Computed values

Within HSE06, Ir4Si5 (space group P2_1/m, #11) is found to have a density of states within about 0.4 eV of the Fermi energy of 0.120 states/eV per atom. An Au atom occupying a B lattice site in wurtzite BP (space group P6_3mc, #186) (1 in 36) was studied in HSE06 (remark: doubtful: it includes the strain energy of another functional's geometry), where its ΔE_sub equals 5.1 eV. Within HISS+SOC, Tl2ZrBr6 (space group R-3, #148) is found to have a calculated smallest direct gap of 3.998 eV. The (010) surface plane of MgCN2 (space group Pnma, #62) (6.5 Å film) was studied in r2SCAN, where its surface energy γ equals 0.8 J m⁻². The (100) surface plane of K2NaTiOF5 (space group I4mm, #107) (8.8 Å film) was studied in HSE06, where its surface energy γ equals 0.4 J m⁻². Neutral Zr on the Cu site in Sc2ZrNiCu2Al3 (space group Amm2, #38) (36-atom cell) was studied in PBEsol, where its density of states within about 0.4 eV of the Fermi energy equals 0.700 states/eV per atom. Within r2SCAN, a Sn atom occupying a Ge lattice site in Zr4RhGe (space group I422, #97) (1 in 4) is found to have a length of lattice vector a of 6.661 angstrom, a cell length c of 5.466 angstrom, an average distance from the impurity site to the 10 nearest atoms of 2.900 angstrom and a ΔV/V (per-atom volumes) of 1.969 %. Within r2SCAN+rVV10, the (100) surface plane of AgCd2GaSe4 (space group I-42m, #121) (15.0 Å film) is found to have a CBM depth below vacuum of 5.0 eV. A neutral vacancy on the C sublattice (next to 1 Nb, 4 Ta and 1 Ti) in TiTa2NbC4 (space group P4/mmm, #123) (32-atom cell) was studied in rMS-RPBEl, where its density of states within about 0.4 eV of the Fermi energy equals 0.327 states/eV per atom. A neutral vacancy on the Al sublattice (site 2 of 2) in Al2B4N5As (space group Cm, #8) (24-atom cell) was studied in PBEsol, where its density of states within about 0.4 eV of the Fermi energy equals 0.223 states/eV per atom. Within HISS, the (100) surface plane of ordered In0.25Ga0.75 (space group I4/mmm, #139) (6.1 Å film) (remark: doubtful) is found to have a density of states within about 0.2 eV of the Fermi energy of 0.318 states/eV per atom. The (110) surface plane of TiRh8 (space group I4/mmm, #139) (11.4 Å film) was studied in PBEsol, where its surface energy γ equals 2.6 J m⁻². The (10-10) surface plane of β-SrCN2 (space group R-3m, #166) (3.4 Å film) was studied in HSE06, where its mean nearest-neighbour distance equals 1.504 angstrom, its extent of the slab's atomic coordinates along the surface normal equals 3.109 angstrom and its minimum nearest-neighbour distance equals 1.217 angstrom. A neutral vacancy on the W sublattice (site 1 of 4) in Ta2W4CN5 (space group P3m1, #156) (48-atom cell) was studied in r2SCAN, where its density of states within about 0.4 eV of the Fermi energy equals 0.302 states/eV per atom. HfZrTi2Sn2S12 (space group P1) was studied in TASK, where its calculated Eg equals 1.1 eV. The (111) surface plane of Rh6Al2B (space group Fm-3m, #225) (18.0 Å film) was studied in r2SCAN, where its mean nearest-neighbour distance equals 2.165 angstrom, its extent of the slab's atomic coordinates along the surface normal equals 15.72 angstrom and its minimum nearest-neighbour distance equals 1.990 angstrom. Ba5Ga5Sn (space group P-6m2, #187) was studied in r2SCAN (remark: doubtful), where its density of states within about 0.4 eV of the Fermi energy equals 0.332 states/eV per atom. Within WC, the (11-20) surface of K4HgP2 (space group R-3m) (8.4 Å film) is found to have a CBM depth below vacuum of 1.6 eV. ordered VSnS2.5Se1.5 (space group Pm, #6) was studied in rVV10, where its density of states within about 0.4 eV of the Fermi energy equals 0.543 states/eV per atom, its spin polarization near EF equals 43.91 % and its maximum local spin moment equals 0.877 μB. Within r2SCAN, the (110) surface of Ta3Cr (space group P4/mmm) (6.7 Å film) is found to have a workfunction of 4.8 eV. The (110) surface plane of La5InSe4 (space group I4/m, #87) (13.7 Å film) was studied in r2SCAN+SOC (remark: doubtful: it includes the strain energy of another functional's geometry), where its surface energy γ equals 0.7 J m⁻². The (100) surface of Ag2Zn8Ga (space group C2/m) (6.7 Å film) was studied in r2SCAN+D3(BJ)-ATM, where its surface energy γ equals 1.1 J m⁻². Within r2SCAN+D3(BJ)+SOC, Ge substituting for As (next to 4 Y and 2 Zr) in Y3ZrAs4 (space group Cmmm) (1 in 16) is found to have a density of states within about 0.4 eV of the Fermi energy of 0.216 states/eV per atom. Within r2SCAN, La2Ni2Ga (space group Cmmm, #65) is found to have a density of states within about 0.2 eV of the Fermi energy of 0.666 states/eV per atom.